{"formula": "Ag2Si2O5", "sg": "Pbcn", "xc": "r2SCAN+SOC", "undoped electrical conductivity over relaxation time at 900 K [×10¹⁸ per Ω m s]": 0.00042}
{"formula": "Be2GeSiP4", "sg": "I-4", "xc": "r2SCAN+SOC", "undoped electrical conductivity over relaxation time at 600 K [×10¹⁸ per Ω m s]": 0.00014, "undoped electrical conductivity over relaxation time at 900 K [×10¹⁸ per Ω m s]": 0.0091}